First-principles data

At the r²SCAN+rVV10 level, a neutral manganese antisite on the copper site (4-fold site) in monoclinic Cu₂MnO₅ (space group C2/m, monoclinic) (32-atom cell, μi = μi(pure element)) (remark: doubtful: it includes the strain energy of another functional's geometry) shows a defect formation energy of -4.75 eV. According to HSE06 hybrid DFT, a neutral interstitial hydrogen atom in tetragonal Ga₂La₅Sn (space group I4/mcm, tetragonal) (32-atom cell, μi = μi(pure element)) (remark: doubtful: it includes the strain energy of another functional's geometry) has a defect formation energy of -0.82 eV. According to SevenNet-0 (machine-learned potential), a neutral arsenic antisite on the rhodium site in rhombohedral AsCa₂Rh₃ (space group R3̄m, rhombohedral) (24-atom cell, μi = μi(pure element)) has a defect formation energy of -0.20 eV. At the HSE06 hybrid DFT level, a neutral magnesium antisite on the yttrium site in monoclinic LaMg₉Y₂ (space group C2/m, monoclinic) (36-atom cell, μi = μi(pure element)) (remark: doubtful: it includes the strain energy of another functional's geometry) shows a defect formation energy of 0.40 eV. According to PET-OMat-S+D3(BJ) (machine-learned potential), a neutral yttrium vacancy (site 1 of 2) in trigonal ClH₂I₃Y₂ (space group P3m1, trigonal) (32-atom cell, μi = μi(pure element)) has a defect formation energy of 8.33 eV. At the r²SCAN+D3(BJ)+SOC level, a neutral Pt-on-Ga antisite (5-fold site) in SrPtGa6 (space group P4/mmm) (32-atom cell, from the pure elements) (remark: doubtful: it includes the strain energy of another functional's geometry) shows a defect formation energy of -1.13 eV. According to GGA-PBEsol, a neutral palladium antisite on the gallium site in tetragonal GaMnPd₂ (space group P4/mmm, tetragonal) (32-atom cell, μi = μi(pure element)) has a defect formation energy of 0.40 eV. According to rSCAN, neutral interstitial chlorine in orthorhombic ClLaSe (space group Pnma, orthorhombic) (24-atom cell, μi = μi(pure element)) (remark: doubtful: it includes the strain energy of another functional's geometry) has a defect formation energy of 1.97 eV. According to HSE06 hybrid DFT, a neutral antimony vacancy in chalcopyrite GeSb₂Zn (space group I4̄2d, tetragonal) (32-atom cell, μi = μi(pure element)) (remark: doubtful: it includes the strain energy of another functional's geometry) has a defect formation energy of 1.98 eV. According to PET-OMat-S (machine-learned potential), a neutral zinc antisite on the cadmium site (next to 4 Se) in monoclinic Cd₃SSe₄Zn₂ (space group Cm, monoclinic) (30-atom cell, μi = μi(pure element)) has a defect formation energy of -0.24 eV. At the mBEEF level, a neutral interstitial oxygen atom in monoclinic GeC (germanium carbide) (space group P2/m, monoclinic) (Ge-rich case, periodic cell with 32 atoms) (remark: doubtful: it includes the strain energy of another functional's geometry) shows a defect formation energy of -2.41 eV. At the DFT-LDA level, a neutral bismuth vacancy (site 1 of 2) in monoclinic Bi₂GeTeY₄ (space group P2/m, monoclinic) (32-atom cell, μi = μi(pure element)) (remark: doubtful: it includes the strain energy of another functional's geometry) shows a defect formation energy of 3.27 eV.